Calculated properties

HSE06 predicts that Ge on Zr's site next to interstitial F in monoclinic ZrO2 in P21/c (charge 0, spin 1/2, about C1 symmetry, nucleus: Zr with 7 O at 2.08 to 2.36 Å and 1 F at 2.15 Å, 2.21 Å from the atom with the most spin) (remark: a lower, rearranged state exists; the sign means little, as η is near 1) has a quadrupole coupling eQVzz/h of ⁹¹Zr of -27.7 MHz and a field-gradient asymmetry η of 0.94.